Calculated properties

CrRu2Rh6 [C2/m], +2.4% biaxial strain in the (001) plane by PBEsol+DMFT → long-time d-shell moment in the paramagnet (maximum over sites) 0.558 μ_B, largest instantaneous d-shell moment m_inst 2.215 μ_B, mass enhancement m*/m 1.265
tribromofluoromethane [Pnma] by HSE06+D3(BJ) (remark: doubtful) → electron effective mass 3.04 m₀
MnPd5As [P4/mmm], spins parallel by PBEsol → density of electronic states g(E) within roughly 0.4 eV on either side of the Fermi level 0.339 states/eV per atom, spin polarization near E_F 37.48 %, largest local spin magnetic moment μ_spin 3.920 μ_B
α-boron [R-3m] by HSE06 → theoretical bandgap 2.04 eV; vs experiment: B (phase not stated): band gap = 1.55 eV (298 K)
VNbO5 [P4/nmm], -0.75% uniaxial strain along [100] by r2SCAN+rVV10 → directional harmonic mean hole mass ⟨1/m_h*⟩⁻¹ 2.200 m₀
NbPtS2TeSe [P1], P1 order with 80% unlike pairs by LDA → theoretical bandgap 0.00 eV
LaNiO6Br [P312], spins parallel by PBEsol → net magnetization 0.22 μ_B/atom
Ba2LaTaO6 [P21/c] by r2SCAN → average volume per atom 16.2 Å³/atom